First-principles data

SevenNet-l3i5 (machine-learned potential) predicts that In<sub>3</sub>GaS<sub>3</sub>Se<sub>3</sub> (R3, rhombohedral) (remark: without LO-TO splitting) has a top optical phonon of 261 cm⁻¹.
r2SCAN meta-GGA gives Sc2AlN3 (Cmcm) a mean electron mass of 0.33 electron masses.
r2SCAN meta-GGA predicts that SrCa<sub>4</sub>CdS<sub>6</sub> (C2/m, monoclinic) has an energy of formation of -2.17 eV per atom.
HSE06 hybrid DFT predicts that Ti<sub>4</sub>PAsBi<sub>2</sub> (P2/m, monoclinic) has a density of states within about 0.2 eV of the Fermi level of 0.439 states/eV per atom.
r2SCAN meta-GGA gives LiNbO3-type ZnGeO3 (R3c) (+3.6% shear strain between [1-100] and [11-20]) a lowest optical phonon at the zone centre (negative if imaginary) of 125.7 cm⁻¹, a mean electronic relative permittivity of 4.297 and a long-wavelength refractive index (mean over directions) of 2.073.
PET-OMAD-S (machine-learned potential) predicts that WMo2Cr (P4/mmm) has a shear modulus (Hill average) of 95.44 GPa, a Young's modulus (Hill average) of 255.8 GPa, an elastic constant C11 of 428.9 GPa, an elastic constant C12 of 186.8 GPa, an elastic constant C13 of 183.2 GPa and an elastic constant C33 of 437.1 GPa.
HSE06+D3(BJ) gives Zr2S3Se (Pm) a calculated band gap of 0.65 eV.
PET-OMAD-S (machine-learned potential) predicts that YAgSeS (Cm) has a volume of 23.6 Å³ per atom.
WC gives ScInN<sub>2</sub> (P-4m2, tetragonal) (under uniaxial strain of +1.5% in the [001] direction) a calculated band gap of 1.19 eV.
HSE06 hybrid DFT predicts that Ca<sub>3</sub>La<sub>3</sub>As<sub>2</sub>PS<sub>3</sub> (Cm, monoclinic) has a highest zone-centre vibration of the computed cell of 252.7 cm⁻¹ and an energy of mixing from CaLaAsS and CaLaPS in the R3m structure of 1.015 meV/atom.
HISS gives RuCo2Ni2 (R-3m) (+1.6% biaxial strain in the (0001) plane) (remark: doubtful) a volume of 13.1 Å³ per atom.
r2SCAN meta-GGA gives Mg2Nb2Se7 (C2/m) a hole mass (harmonic mean over directions) of 0.477 m_e.
BLYP gives Zr<sub>3</sub>Ti<sub>3</sub>Ge<sub>2</sub>As (P-62m, hexagonal) a density of states within about 0.2 eV of the Fermi level of 0.408 states/eV per atom.
r2SCAN meta-GGA predicts that Ba<sub>2</sub>AlNbO<sub>6</sub> (P4/mmm, tetragonal) has a volume of 12.9 Å³ per atom.
r2SCAN-L gives Cd<sub>2</sub>WMoN<sub>4</sub> (P-6m2, hexagonal) a calculated band gap of 0.00 eV.
r2SCAN meta-GGA predicts that CsRb<sub>3</sub>Se<sub>2</sub> (P-4m2, tetragonal) (cell parameters taken from CsRb<sub>3</sub>S<sub>2</sub>) has a calculated band gap of 2.23 eV.
r2SCAN meta-GGA predicts that Fr2WOCl5 (I4mm) (remark: doubtful: two programs disagree under PBEsol) has a shortest distance from W to its first shell of neighbours of 1.703 Å and a longest distance from W to its first shell of neighbours of 1.703 Å.
PET-OMat-S (machine-learned potential) predicts that In2Ga3NAs4 (R3m) (+3% biaxial strain in the (0001) plane, other dimensions held) has an energy relative to the unstrained cell of 17.64 meV/atom and a mean in-plane stress, positive in tension of 3.746 GPa.
LAK predicts that In<sub>2</sub>Al<sub>2</sub>AsBi<sub>3</sub> (P3m1, trigonal) has an energy of formation of -0.09 eV per atom.
HSE06 hybrid DFT gives Mn<sub>8</sub>C<sub>3</sub>N (C2/m, monoclinic) (remark: doubtful) a net moment of 2.08 μB per atom.
HSE06 hybrid DFT predicts that Hf<sub>4</sub>ZrRh (P4/mmm, tetragonal) has a calculated band gap of 0.00 eV.
HSE06 hybrid DFT predicts that Cu2MnSnTeSe3 (Cm) has a volume of 25.5 Å³ per atom.
HSE06 hybrid DFT gives Ge<sub>3</sub>Si<sub>3</sub>C<sub>2</sub> (Pmm2, orthorhombic) (at 4.5 GPa) (remark: doubtful) a calculated band gap of 0.35 eV.
r2SCAN+D3(BJ)-ATM gives K<sub>2</sub>Na<sub>2</sub>MgZn<sub>3</sub>P<sub>4</sub> (Fmm2, orthorhombic) (+3% axial strain along [100] at fixed cross-section) an energy relative to the unstrained cell of 5.418 meV/atom and a uniaxial stress, positive in tension of 2.627 GPa.